HSE06 hybrid DFT predicts that ZrTe2Br2 in C2/m, no. 12 has a calculated energy gap of 0.73 eV.
HSE06 hybrid DFT predicts that PuOsGeH2 in Cmcm, no. 63 has a calculated energy gap of 0.00 eV.